Computed values

* tetragonal NaBTiO$_{4}$ (space group I$\bar{4}$, tetragonal), zinc at the boron position, 1/5 substitution: r²SCAN unit-cell parameter a 4.940 angstrom, c lattice constant 7.577 angstrom, average distance from the dopant site to its 4 nearest neighbors 1.910 angstrom, ΔV/V (per-atom volumes) 4.817 %
* dugganite-type Pb₃Zn₃V₂TeO₁₄, point defect Al_Pb, 1 out of 6: r²SCAN+rVV10 M_tot per cell 1 Bohr magnetons, maximum local spin moment 0.152 Bohr magnetons
* HfZrGe₂(010) slab (space group Pmc2₁, #26), thickness t = 5.3 Å: HSE06 (remark: doubtful: it includes the strain energy of another functional's geometry) specific surface energy 2.25 J m⁻²
* Zr₅Ga₂Sb (space group Fmmm, #69), point defect Sn_Sb, 1 out of 4: r²SCAN unit-cell parameter a 10.29 angstrom, lattice parameter b 10.30 angstrom, c lattice constant 12.63 angstrom, average distance from the dopant site to its 10 nearest neighbors 3.048 angstrom, ΔV/V (per-atom volumes) 0.250 %
* Ta4GaGeC2 (space group P-6m2), (11-20) surface, 7.9 Å film: r²SCAN+SOC (remark: doubtful: it includes the strain energy of another functional's geometry) specific surface energy 2.53 J m⁻²
* MgZrO3 (space group R-3), (10-11) surface, 8.8 Å film: HSE06 average nearest-neighbour interatomic distance 1.963 angstrom, distance between the top and bottom atomic planes of the slab 8.097 angstrom, closest atom–atom distance 1.875 angstrom
* Ca4YSe5 (space group I4/mmm), (100) surface, 8.2 Å film: r²SCAN average nearest-neighbour interatomic distance 2.847 angstrom, distance between the top and bottom atomic planes of the slab 6.441 angstrom, closest atom–atom distance 2.800 angstrom
* Ta3W2Mo3 (space group R-3m), neutral Ta vacancy, 32-atom cell, from the pure elements: r²SCAN+SOC (remark: doubtful: it includes the strain energy of another functional's geometry) E_form 5.09 eV